{"compound": "AsPd2", "space_group": "Cmc2_1", "system": "-3.6% biaxial strain in the (001) plane", "method": "r²SCAN", "maximum distance from As to its first-shell neighbors [angstrom]": 2.723, "lattice strain perpendicular to the (001) planes [%]": 4.591}
{"compound": "Al6AsP5", "space_group": "Cm", "system": "-2% uniaxial strain along [001]", "method": "r²SCAN", "maximum distance from As to its first-shell neighbors [angstrom]": 2.434, "average Poisson strain [%]": 0.510}
{"compound": "Al2As2In3Sb3", "space_group": "Cm", "system": "+2% biaxial strain in the (001) plane", "method": "HSE", "maximum distance from As to its first-shell neighbors [angstrom]": 2.688, "lattice strain perpendicular to the (001) planes [%]": -1.655}
{"compound": "Al5As4Ga3P4", "space_group": "P1", "method": "GGA-PBEsol", "maximum distance from As to its first-shell neighbors [angstrom]": 2.685}